Calculated properties

Within rSCAN, CaPbHgO2Cl2 (space group Cm) (remark: doubtful: it includes the strain energy of another functional's geometry) is found to have an E_f of -1.73 eV atom⁻¹.

Within rev-vdW-DF2, NaCoCl3 (space group Cmc21) is found to have an E_f of -1.16 eV atom⁻¹.

Within DFT (r2SCAN), K2PdZn2Cl8 (space group C2/m) (remark: doubtful: it relaxed to a cell whose proportions differ from the given one's by over 8%) is found to have an E_f of -1.46 eV atom⁻¹.

Ti2MnPt2CoAl2 (space group C222) (C222 site ordering) was studied in DFT-PBEsol, where its E_f equals -0.75 eV atom⁻¹.

MnFe2Pt2Ni5 (space group P4mm) was studied in r²SCAN+rVV10 (remark: doubtful: it includes the strain energy of another functional's geometry), where its E_f equals -0.10 eV atom⁻¹.

SrTa2Nb2O11 (space group Cm) was studied in rSCAN (remark: doubtful: it includes the strain energy of another functional's geometry), where its E_f equals -3.00 eV atom⁻¹.

TaPd8 (space group I4/mmm) was studied in MS-B86bl, where its E_f equals -0.34 eV atom⁻¹.

Within hybrid DFT (HSE06), KP6 (space group Pm-3m) is found to have an E_f of 0.52 eV atom⁻¹.

Within DFT (r2SCAN), ordered CdTe0.75S0.25 (space group Pm-3m) is found to have an E_f of -0.40 eV atom⁻¹.

Within DFT (r2SCAN), Ti2CoRuGe2 (space group Pmc2_1) is found to have an E_f of -0.59 eV atom⁻¹.

TaNbPt2Se6Te2 (space group P3m1) was studied in rev-vdW-DF2 (remark: doubtful: it includes the strain energy of another functional's geometry), where its E_f equals -0.44 eV atom⁻¹.

MgSn3O4 (space group I4mm) was studied in r²SCAN+D3(BJ), where its E_f equals -1.73 eV atom⁻¹.

Sr2LuSbO6 (space group C2/m) was studied in DFT (LDA) (remark: doubtful: it includes the strain energy of another functional's geometry), where its E_f equals -3.04 eV atom⁻¹.

Within hybrid DFT (HSE06), Cd3Mg3S2Se4 (space group P3m1) is found to have an E_f of -1.10 eV atom⁻¹.

KLa2NbO6 (space group C2/m) was studied in MS-PBEl (remark: doubtful: it includes the strain energy of another functional's geometry), where its E_f equals -3.04 eV atom⁻¹.

Within PET-MAD-S 1.6 (machine-learned potential), ordered Hf0.2Ti0.8Se2 (space group P-3m1) (remark: doubtful: it includes the strain energy of another functional's geometry) is found to have an E_f of -1.34 eV atom⁻¹.